compound & case & method & remark & result \\
\hline
free-standing (110) slab of monoclinic (P21/c) HfO$_2$ with 8 cation layers & surface oxygen replaced by fluorine (2 F per O), 2 O exchanged per side per 38 Å² & one-shot HSE06 on r2SCAN+rVV10 orbitals and geometries & not checked against measurements; the k-mesh can miss a band edge & ionisation potential averaged over the two faces 10.62 eV; average electron affinity (EA) of the top and bottom surfaces 4.61 eV; theoretical VBM–CBM gap (counting any surface states) 6.01 eV \\
a free-standing (111) film of 5 cation layers cut from cubic P-43m ZrO2 & at +1.5% biaxial strain, bare, held to its symmetry & one-shot HSE06 on r2SCAN+rVV10 orbitals and geometries & this method missed its lab check; keeps its phase only while its symmetry is held; the k-mesh can miss a band edge & ionization energy (IE) from the bulk VBM to the higher of the two faces' vacuum levels 8.22 eV; depth of the bulk valence band maximum below the lower of the two surface vacuum levels 8.14 eV \\
substrate-free Hf$_{0.5}$Zr$_{0.5}$O$_2$ film 6 cation layers thick, cut parallel to the (100) plane of the antipolar Pbca crystal & planes indexed in a 10.0 × 5.2 × 5.1 Å lattice, alternating hafnium and zirconium planes, 2 F replacing oxygen at each of 1 site(s) per 27 Å² per face & r2SCAN+rVV10 & not checked against measurements; the k-mesh can miss a band edge & ionisation potential averaged over the two faces 8.96 eV; average electron affinity (EA) of the top and bottom surfaces 4.34 eV; theoretical VBM–CBM gap (counting any surface states) 4.62 eV \\
freestanding anatase-phase (I41/amd) TiO$_2$ nanosheet with (001) faces and 10 cation layers & without adsorbed species & r2SCAN+rVV10 & not checked against measurements; the k-mesh can miss a band edge & ionisation potential averaged over the two faces 6.79 eV; average electron affinity (EA) of the top and bottom surfaces 4.66 eV; theoretical VBM–CBM gap (counting any surface states) 2.14 eV \\